DFT results

formula, symmetry, theory, result
tetragonal intermetallic VRh4Ga3, "P4/mmm, tetragonal", r2SCAN, elastic tensor component C11 324 GPa; elastic tensor component C12 123 GPa; elastic tensor component C13 182 GPa; elastic tensor component C33 265 GPa; elastic tensor component C44 101 GPa; elastic tensor component C66 67.0 GPa
triclinic C24H32CuN4O6, "P-1, triclinic", r2SCAN+rVV10, elastic tensor component C24 -14.8 GPa; elastic tensor component C25 -4.3 GPa; elastic tensor component C26 4.1 GPa; elastic tensor component C34 -2.2 GPa; elastic tensor component C35 -0.7 GPa; elastic tensor component C36 0.9 GPa
monoclinic cesium thallium magnesium bromide (Cs2Tl2MgBr6), "C2/m, monoclinic", r2SCAN+rVV10, calculated lowest direct bandgap 3.51 eV; calculated E_gap with SO coupling 3.25 eV
CaPdAgIn, F-43m, r2SCAN, ε_2^inter(0.5 eV) 29; ε_2^inter(0.75 eV) 41; ε_2^inter(1 eV) 23; ε_2^inter(1.25 eV) 17; ε_2^inter(1.5 eV) 17; ε_2^inter(2 eV) 4.3
cubic intermetallic MnZn6, "Fm-3m, cubic", r2SCAN, magnetic moment per atom 0.00 μB/atom
tetragonal magnesium manganese cobalt carbide (MgMnCo2C), "P4/mmm, tetragonal", r2SCAN, carbon electric field gradient (V_zz) -0.64 ×10²¹ V/m²; η_Q(C) 0.41
monoclinic C4H8Cl2CoO2, "C2/c, monoclinic", r2SCAN+rVV10, bulk modulus 20 GPa
tetragonal magnesium cadmium zinc oxide (Mg6CdZnO8), "P4/mmm, tetragonal", HSE06, calculated E_gap 2.96 eV